Computed values

Formula, Space group, Case, Theory, Calculated energy band gap [eV]
Ta₆CN₂, No. 162, ordered P3̄1m structure with 67% unlike-atom pairs, PBE, 0.00
sodium nitride (Na₃N), No. 194, -, PBE, 0.00
SnSb₂O₆, No. 146, -, PBE+D3(BJ), 1.35
AlGaN2, P3m1, -, LDA, 2.94
ordered TiSi₀.₅Ge₀.₅, No. 10, "under biaxial strain of +3% in the (001) plane, other dimensions fixed", WC, 0.00
CdZn2S3, P3m1, "-3.6% uniaxial strain along [1-100], other dimensions held", HSE06@PBE, 2.41
intermetallic LuYAu₂Bi₄, No. 99, -, PBEsol, 0.00
lanthanum lutetium aluminum oxide (LaLuAl₂O₆), No. 44, -, HSE06, 6.11